First-principles data

formula & case & method & remark & transition-state energy relative to the separated reactants [eV] & transition-state energy relative to the adsorbed state [eV] & inhibitor-induced shift in transition-state energy (inhibited minus uninhibited surface, each at its best site) [eV] \\
\hline
clean Ru(0001) surface & reaction Hf(NMe2)4 → Hf(NMe2)3* + NMe2* (Hf(NMe2)4 = tetrakis(dimethylamido)hafnium) at a full inhibitor layer of butanoic acid (bound by nPrCOOH → C4H7O2* + ½ H2; 6.3 per nm²), less one molecule per cell,, 1.57 nm² surface unit cell & optB88-vdW//r2SCAN+rVV10 & not checked against measurements; from a constrained structure, not a true saddle & 4.04 & 4.81 & 6.60 \\